ZnGa$_2$HfN$_4$ in I-42m was studied in DD-r2SCANH+SOC, where its theoretical band gap equals 3.8 eV. BaSeSO$_6$ in R3 ((0001) in-plane biaxial strain of -0.8%) was studied in rVV10, where its theoretical band gap equals 3.0 eV. RbLiSO$_4$ in F-43m (lattice fixed to that of CsLiSO$_4$) was studied in SCAN0, where its theoretical band gap equals 7.7 eV. LiLu$_2$NbO$_6$ in R3 was studied in HSE06, where its theoretical band gap equals 5.5 eV. Ag4S3O3 in P1 (at 2.5 GPa) was studied in M11 (remark: doubtful), where its theoretical band gap equals 5.0 eV. VMo7 in P4/mmm was studied in HSE06, where its theoretical band gap equals 0.0 eV. Within r²SCAN, W$_3$Ti in Pmm2 (lattice fixed to that of W$_3$Mo) is found to have a theoretical band gap of 0.0 eV. Within DD-RSH-CAM, La$_4$Lu$_3$ScO$_{12}$ in P-1 is found to have a theoretical band gap of 7.7 eV.